First-principles data

When AlAu₈(1 0 1) surface (space group I4/mmm, No. 139) (7.2 Å slab) is calculated with HSEsol, the density of states N(E) averaged over approximately E_F ± 0.2 eV is 0.306 states/eV per atom.
We ran HISS on PtCuZn3 (space group C2/c) and found that its density of states N(E) averaged over approximately E_F ± 0.2 eV is 0.230 states/eV per atom.
When Ca₃Pd₄Sn₂(0 1 0) surface (space group C2/m, No. 12) (6.8 Å slab) is calculated with r²SCAN+SOC (remark: doubtful), the density of states N(E) averaged over approximately E_F ± 0.2 eV is 0.613 states/eV per atom.
We ran DFT (PBEsol) on GaTi₃(0 0 1) surface (space group Pmmn, No. 59) (10.2 Å slab) and found that its density of states N(E) averaged over approximately E_F ± 0.2 eV is 0.984 states/eV per atom.
When the (100) surface of MnFeHfSi2 (space group I-4m2) (7.4 Å film) is calculated with DFT (r2SCAN), the density of states N(E) averaged over approximately E_F ± 0.2 eV is 0.676 states/eV per atom, the electron spin polarization in an energy window around E_F is 10.80 % and the maximum local spin moment is 3.467 μB.
When Rh₃Ta₂(0 1 0) surface (space group Fdd2, No. 43) (6.6 Å slab) is calculated with DFT (PBEsol), the density of states N(E) averaged over approximately E_F ± 0.2 eV is 1.010 states/eV per atom.
When MgN₆Ti₅(0 1 0) surface (space group C2/m, No. 12) (13.4 Å slab) is calculated with DFT (LDA), the density of states N(E) averaged over approximately E_F ± 0.2 eV is 0.370 states/eV per atom.
We ran rSCAN on a (100) film of GaSb (about 14 Å thick, with P for the outermost Sb) and found that its density of states N(E) averaged over approximately E_F ± 0.2 eV is 0.390 states/eV per atom.
We ran rev-vdW-DF2 on Ca₅SrZn₆(1 0 0) surface (space group Cmmm, No. 65) (7.8 Å slab) and found that its density of states N(E) averaged over approximately E_F ± 0.2 eV is 0.909 states/eV per atom.
When Al₃Ru₂Zn(1 1 0) surface (space group P4/mmm, No. 123) (8.8 Å slab) is calculated with hybrid DFT (HSE06), the density of states N(E) averaged over approximately E_F ± 0.2 eV is 0.241 states/eV per atom.
When Al₂Au₂Sr (space group I4/mmm, No. 139) is calculated with hybrid DFT (HSE06), the density of states N(E) averaged over approximately E_F ± 0.2 eV is 0.417 states/eV per atom.
When AlCaPt₂Si(1 0 0) surface (space group P4/nmm, No. 129) (4.1 Å slab) is calculated with hybrid DFT (HSE06) (remark: doubtful), the density of states N(E) averaged over approximately E_F ± 0.2 eV is 0.317 states/eV per atom.